Q: What does r2SCAN+rVV10 with HSE06 band edges give for the InGaO3(0001) [P63/mmc]/SiO2(110) [I-42d] interface?
A: The valence band offset (InGaO3 relative to SiO2) is 0.86 eV and the conduction band offset (InGaO3 relative to SiO2) is -3.67 eV.

Q: What does r2SCAN+rVV10 with HSE06 band edges give for P63/mmc BaAgP(0001) on Fm-3m CaF2(111)?
A: The valence band offset (BaAgP relative to CaF2) is 8.72 eV and the conduction band offset (BaAgP relative to CaF2) is -0.04 eV.

Task: estimate the r2SCAN+rVV10 with HSE06 band edges result for the YScO3(100) [Pnma]/GeSe(001) [Pnma] interface.
Answer: valence band offset (YScO3 relative to GeSe) -2.56 eV and conduction band offset (YScO3 relative to GeSe) 2.41 eV

Task: estimate the r2SCAN+rVV10 with HSE06 band edges result for Fm-3m RbBr(110) on F-43m InAs(110).
Answer: valence band offset (RbBr relative to InAs) -2.30 eV and conduction band offset (RbBr relative to InAs) 2.77 eV

Q: What does r2SCAN+rVV10 with HSE06 band edges give for the GeTe(110) [Fm-3m]/ZnTe(110) [F-43m] interface?
A: The valence band offset (GeTe relative to ZnTe) is 0.60 eV and the conduction band offset (GeTe relative to ZnTe) is -1.15 eV.

Q: What does HSE06 give for the ZnSnP2(101) [I-42d]/CuGaSe2(101) [I-42d] interface, coincidence cell 2 (remark: this method missed its lab check)?
A: The valence band offset (ZnSnP2 relative to CuGaSe2) is 0.12 eV and the conduction band offset (ZnSnP2 relative to CuGaSe2) is 0.47 eV.

Task: estimate the r2SCAN+rVV10 with HSE06 band edges result for the ScAlN2(110) [Pmc21] [wurtzite (10-10)]/SiO2(01-11) [P3221] interface.
Answer: valence band offset (ScAlN2 relative to SiO2) 3.18 eV and conduction band offset (ScAlN2 relative to SiO2) -0.47 eV

Q: What does r2SCAN+rVV10 with HSE06 band edges give for the K2S3(110) [Cmc21]/Au2O3(100) [Fdd2] interface?
A: The valence band offset (K2S3 relative to Au2O3) is 0.53 eV and the conduction band offset (K2S3 relative to Au2O3) is 0.40 eV.